{"formula": "the gas-phase ligand exchange Co(acac)2 + Si2H6 → CoH(acac) + CH3C(O)CHC(CH3)OSiH2SiH3", "case": "acac: acetylacetonate", "xc": "ωB97M-V//ωB97X-D3(BJ)", "remark": "not checked against measurements; the saddle lies below the separated products", "ΔH_act at 298 K (quartet PES, separated reactants as zero) [kJ/mol]": 73.9}
{"formula": "the gas-phase oxidative addition Ir(CH2CHCH2)(CO)2 + CH4 → IrH(CH2CHCH2)(CH3)(CO)2", "xc": "PW6B95-D3(BJ)//ωB97X-D3(BJ)", "remark": "the same calculation in ωB97M-V missed its lab check on activation energies", "ΔH‡(298 K) relative to separated reactants on the singlet surface [kJ/mol]": 143.1}
{"formula": "protolytic elimination of CH4 from B(CH3)3 + PH3 to form CH3B(CH3)PH2 in the gas phase", "xc": "PBE0-D3(BJ)//ωB97X-D3(BJ)", "remark": "the same calculation in ωB97M-V missed its lab check on activation energies", "ΔH‡(298 K) relative to separated reactants on the singlet surface [kJ/mol]": 90.6}
{"formula": "the gas-phase oxidative addition MoCl4 + H2S → MoH(SH)Cl4", "xc": "PW6B95-D3(BJ)//ωB97X-D3(BJ)", "remark": "the same calculation in ωB97M-V missed its lab check on activation energies", "Δ‡H at 298 K (triplet PES, referenced to separated reactants) [kJ/mol]": 219.3}
{"formula": "gas-phase silylation reaction GaF3 + SiHCl3 → Ga(SiCl3)F2 + HF", "xc": "CCSD(T)//ωB97X-D3(BJ)", "remark": "not checked against measurements; its basis overbinds saddles with such heavy atoms, so the barrier is probably too low", "ΔH‡(298 K) relative to separated reactants on the singlet surface [kJ/mol]": 138.5}
{"formula": "gas-phase reaction HfCpCl3 + Si(NH2)(OSiH3)3 → Hf(NHSi(OSiH3)3)CpCl2 + HCl", "case": "second reactant: a molecular model of an amino group on oxide; surface modeled: silicon oxynitride", "xc": "PW6B95-D3(BJ)//ωB97X-D3(BJ)", "remark": "not checked against measurements; the saddle lies below the separated products; another of the model's groups binds in the highest saddle, which may lie too low", "ΔH‡(298 K) relative to separated reactants on the singlet surface [kJ/mol]": 18.5}
{"formula": "gas-phase ligand exchange between NiCl2 and SiH2I2 to form NiClI and SiH2ClI", "xc": "ωB97M-V//ωB97X-D3(BJ)", "remark": "not checked against measurements", "Δ‡H at 298 K (triplet PES, referenced to separated reactants) [kJ/mol]": 5.4}
{"formula": "gas-phase abstraction WH2Cp2 + O → WHCp2 + OH", "xc": "PW6B95-D3(BJ)//ωB97X-D3(BJ)", "remark": "the same calculation in ωB97M-V missed its lab check on activation energies; the saddle lies below the separated products; strong spin-orbit coupling is left out", "Δ‡H at 298 K (triplet PES, referenced to separated reactants) [kJ/mol]": -165.3}
{"formula": "the gas-phase protolysis MoF5I + HI → MoF4I2 + HF", "xc": "ωB97M-V//ωB97X-D3(BJ)", "remark": "this method missed its lab check on activation energies", "ΔH‡(298 K) relative to separated reactants on the singlet surface [kJ/mol]": 81.7}
{"formula": "gas-phase ligand exchange between MoH(O)2Br and SiH4 to form MoH2(O)2 and SiH3Br", "xc": "r2SCAN-D4//ωB97X-D3(BJ)", "remark": "not checked against measurements", "ΔH‡(298 K) relative to separated reactants on the singlet surface [kJ/mol]": 79.0}
{"formula": "gas-phase ligand exchange between BBr2CH3 and Al(CH3)3 to form BBr(CH3)2 and Al(CH3)2Br", "xc": "r2SCAN-D4//ωB97X-D3(BJ)", "remark": "not checked against measurements", "ΔH‡(298 K) relative to separated reactants on the singlet surface [kJ/mol]": -13.3}
{"formula": "protolytic elimination of HF from Mo(OH)F5 + H2O to form Mo(OH)2F4 in the gas phase", "xc": "CCSD(T)//ωB97X-D3(BJ)", "remark": "the same calculation in ωB97M-V missed its lab check on activation energies; its basis overbinds saddles with such heavy atoms, so the barrier is probably too low", "ΔH‡(298 K) relative to separated reactants on the singlet surface [kJ/mol]": 43.6}
{"formula": "protolytic elimination of CH4 from Ga(CH3)2I + HI to form Ga(CH3)I2 in the gas phase", "xc": "PW6B95-D3(BJ)//ωB97X-D3(BJ)", "remark": "the same calculation in ωB97M-V missed its lab check on activation energies", "ΔH‡(298 K) relative to separated reactants on the singlet surface [kJ/mol]": 33.0}
{"formula": "protolytic elimination of HF from Ru(CH3O)F4 + CH3OH to form Ru(CH3O)2F3 in the gas phase", "xc": "r2SCAN-D4//ωB97X-D3(BJ)", "remark": "the same calculation in ωB97M-V missed its lab check on activation energies; the saddle lies below the separated products; spin-contaminated", "Δ‡H at 298 K (doublet PES, referenced to separated reactants) [kJ/mol]": -29.1}
{"formula": "WOF4 + SiF2 → WO(SiF3)F3 (insertion, gas phase)", "xc": "CCSD(T)//ωB97X-D3(BJ)", "remark": "the same calculation in ωB97M-V missed its lab check on activation energies; its basis overbinds saddles with such heavy atoms, so the barrier is probably too low", "ΔH‡(298 K) relative to separated reactants on the singlet surface [kJ/mol]": -6.8}
{"formula": "protolytic elimination of HCl from ZrCl2I2 + HI to form ZrClI3 in the gas phase", "xc": "PBE0-D3(BJ)//ωB97X-D3(BJ)", "remark": "the same calculation in ωB97M-V missed its lab check on activation energies", "ΔH‡(298 K) relative to separated reactants on the singlet surface [kJ/mol]": 20.3}
{"formula": "gas-phase ligand exchange between MoHCl4 and SiH4 to form MoH2Cl3 and SiH3Cl", "xc": "CCSD(T)//ωB97X-D3(BJ) (ωB97X-V for some structures)", "remark": "not checked against measurements; its basis overbinds saddles with such heavy atoms, so the barrier is probably too low", "Δ‡H at 298 K (doublet PES, referenced to separated reactants) [kJ/mol]": 39.3}
{"formula": "gas-phase ligand exchange between TaH(CH3O)4 and SiH4 to form TaH2(CH3O)3 and SiH3OCH3", "xc": "PW6B95-D3(BJ)//ωB97X-D3(BJ)", "remark": "not checked against measurements; the saddle lies below the separated products", "ΔH‡(298 K) relative to separated reactants on the singlet surface [kJ/mol]": 27.6}
{"formula": "gas-phase reaction Rh(hfac)(CO) + H2O → RhH(hfac)(OH)(CO)", "case": "hfac: hexafluoroacetylacetonate", "xc": "ωB97M-V//ωB97X-D3(BJ)", "remark": "this method missed its lab check on activation energies", "ΔH‡(298 K) relative to separated reactants on the singlet surface [kJ/mol]": 18.1}
{"formula": "protolytic elimination of CH3OH from SiH(OCH3)3 + H2 to form SiH2(OCH3)2 in the gas phase", "xc": "PBE0-D3(BJ)//ωB97X-D3(BJ)", "remark": "the same calculation in ωB97M-V missed its lab check on activation energies", "ΔH‡(298 K) relative to separated reactants on the singlet surface [kJ/mol]": 200.1}
{"formula": "protonolysis reaction In(CH3)3 + (CH3)2NNH2 → In(CH3N(CH3)NH)(CH3)2 + CH4 in the gas phase", "xc": "CCSD(T)//ωB97X-D3(BJ)", "remark": "the same calculation in ωB97M-V missed its lab check on activation energies; its basis overbinds saddles with such heavy atoms, so the barrier is probably too low", "ΔH‡(298 K) relative to separated reactants on the singlet surface [kJ/mol]": 51.8}
{"formula": "the gas-phase protolysis W(OH)Cl4 + H2O → W(OH)2Cl3 + HCl", "xc": "PBE0-D3(BJ)//ωB97X-D3(BJ)", "remark": "the same calculation in ωB97M-V missed its lab check on activation energies; the saddle lies below the separated products; strong spin-orbit coupling is left out", "Δ‡H at 298 K (doublet PES, referenced to separated reactants) [kJ/mol]": -2.7}
{"formula": "gas-phase ligand exchange between AlH(CH3)2 and SiH(CH3)3 to form AlH2(CH3) and Si(CH3)4", "xc": "PW6B95-D3(BJ)//ωB97X-D3(BJ)", "remark": "not checked against measurements", "ΔH‡(298 K) relative to separated reactants on the singlet surface [kJ/mol]": 82.2}
{"formula": "the gas-phase ligand exchange Sn(CH3)4 + AlCl3 → Sn(CH3)3Cl + Al(CH3)Cl2", "xc": "PW6B95-D3(BJ)//ωB97X-D3(BJ)", "remark": "not checked against measurements; the saddle lies below the separated products", "ΔH‡(298 K) relative to separated reactants on the singlet surface [kJ/mol]": -9.6}